stibnite Sb2S3 in Pnma, Nb on Sb's site, on the 4c site with 5 S neighbours at a mean 2.70 Å
functional: DD-RSH-CAM
distance from the Nb atom to its nearest neighbour, S (charge -2): 2.39 Å
displacement of the Nb atom from the lattice site (charge -2): 0.20 Å
distance from the Nb atom to its nearest neighbour, S (charge -4): 2.42 Å
displacement of the Nb atom from the lattice site (charge -4): 0.30 Å